Computed values

amorphous InGaZnO4 of low density (4.75 g/cm³), O atom (bonded to 2 In and 1 Ga at 1.91 to 2.12 Å), defect-free, quenched sample 8; r²SCAN (remark: such values missed their lab check; a learned potential made the glass); quadrupole coupling C_Q of ¹⁷O 5.99 MHz; field-gradient asymmetry η 0.43